Calculated properties

compound, space group, case, method, remark, result
HfC, Fm-3m, interstitial Si, DFT-r2SCAN, -, "Si Bader charge 2.43 e; Si site moment, m(Si) 0 μB; trace of the relaxation volume tensor 17.2 Å3; d_min(Si-C) 1.89 angstrom; d_min(Si-Hf) 2.37 angstrom"
O-site N with added H close to the a-HfO2/a-In3GaZn2O8 interface, -, "in the amorphous In3GaZn2O8, 2.6 Å away from interface 1", DFT-r2SCAN, one site in one model; a metastable level in HSE06; the glass itself may hold the carrier; the passivant doesn't stay bonded at the defect; includes a wider rearrangement of the stack; the same calculation in HSE06 missed its lab check, defect level (+4/+3) above E_V of a-In3GaZn2O8 0.53 eV; defect level (+3/+2) above E_V of a-In3GaZn2O8 0.51 eV